DFT results

Q: What does DFT-LDA give for 6L MoS₂ (AbA/CaC/AbA/BcB/CaC/AbA) (sites lettered from the bottom, anions in capitals) (remark: not checked against measurements)?
A: The average electrostatic potential at the atoms of layer 2 relative to those of layer 1 (layers numbered from the bottom) is 95.0 mV, the average electrostatic potential at the atoms of layer 3 relative to those of layer 2 (layers numbered from the bottom) is -81.5 mV, the average electrostatic potential at the atoms of layer 4 relative to those of layer 3 (layers numbered from the bottom) is -83.0 mV, the average electrostatic potential at the atoms of layer 5 relative to those of layer 4 (layers numbered from the bottom) is -83.2 mV and the average electrostatic potential at the atoms of layer 6 relative to those of layer 5 (layers numbered from the bottom) is -96.8 mV.